Computed values

Ru₂Al₃ in No. 139, (110) surface plane, 4.3-Å-thick slab
functional: DFT (LDA)
electron work function: 4.88 eV

PtPd₂Cu in No. 63, (001) surface plane, 7.6-Å-thick slab
functional: DFT-PBEsol
electron work function: 5.35 eV

Sc₂ZrZn in No. 123, (110) surface plane, 4.5-Å-thick slab
functional: DFT-PBEsol
electron work function: 3.55 eV

RuRh₄ in No. 87, (001) surface plane, 7.5-Å-thick slab
functional: mBEEF
electron work function: 5.14 eV

RhCo2Ni2Al5 in P4/mmm, (101) surface, 5.6 Å film
functional: DFT-PBEsol
electron work function: 4.18 eV

Zr6ZnSb2 in P-62m, (10-10) surface, 6.6 Å film
functional: DFT (r2SCAN)
electron work function: 3.68 eV

Y₃RuGa₃Ge₂ in No. 189, (101̄0) surface plane, 17.9-Å-thick slab
functional: MS-PBEl
electron work function: 2.97 eV

VCoSi in R-3m, (11-20) surface, 5.6 Å film
functional: r²SCAN+rVV10
electron work function: 4.47 eV

La₄GeP₂ in No. 63, (110) surface plane, 8.1-Å-thick slab
functional: DFT-PBEsol
electron work function: 2.43 eV

Pd₅Ni in No. 155, (101̄0) surface plane, 8.1-Å-thick slab
functional: DFT-PBEsol
electron work function: 4.84 eV

rock salt AmP, (110) surface plane, 6.0-Å-thick slab
functional: DFT-PBEsol
electron work function: 3.34 eV

Au₂InSn in No. 160, (112̄0) surface plane, 4.0-Å-thick slab
functional: DFT (r2SCAN)
electron work function: 4.36 eV

Ta₆WMo₅ in No. 71, (001) surface plane, 20.3-Å-thick slab
functional: DFT (r2SCAN)
electron work function: 4.66 eV

V₃Mo₄ in No. 139, (100) surface plane, 6.1-Å-thick slab
functional: r²SCAN+SOC
electron work function: 3.97 eV

Sc₃AuAl₂ in No. 123, (110) surface plane, 9.6-Å-thick slab
functional: r²SCAN+SOC
electron work function: 3.69 eV

NbWSSe₃ in No. 31, two-dimensional structure, layer count 1
functional: optB88-vdW
remark: doubtful
electron work function: 5.77 eV